Computed values

crystal, system, method, remark, result
one He atom on free-standing pristine monolayer 1H-MoTe2, -, HSE06-D3(BJ) on r2SCAN+rVV10 geometries, "r2SCAN+rVV10 missed its lab check on the few such cases measured; partly strain, at r2SCAN+rVV10's lattice constant", "saddle-point energy for passage through the sheet, referenced to the gas phase 3.74 eV; permeation barrier height E(TS) − E(physisorbed) 3.75 eV; activation energy Ea from the in-pore minimum to the highest point of the crossing path 0.74 eV"
Si3H8 adsorbed on Si-terminated IrSi(011) (axes b < a < c) precovered with 5.1 F per nm², lateral cell area: 1.57 nm², rev-vdW-DF2, this method missed its lab check on clean surfaces; an adsorbed state may be short-lived; it may split as it lands, adsorption energy (negative values indicate binding) -0.93 eV